DFT results

crystal	symmetry	case	functional	result
YBiGa2O6	R3	-	SevenNet-0+D3(BJ) (machine-learned potential)	cell volume per atom 11.8 Å3/atom
CuInCl4	P2/m	-	PBE+D3(BJ)	cell volume per atom 23.0 Å3/atom
BrINbO	-	atomically thin sheet	PBE	E_vac − E_CBM 4.40 eV
Sc2CuZnSi4	P-4m2	-	PET-OMAD-S (machine-learned potential)	polycrystalline shear modulus in the Voigt-Reuss-Hill approximation 66.47 GPa; Young's modulus E in the Hill approximation 162.0 GPa; c11 180.8 GPa; c12 79.19 GPa; c13 60.27 GPa; c33 124.6 GPa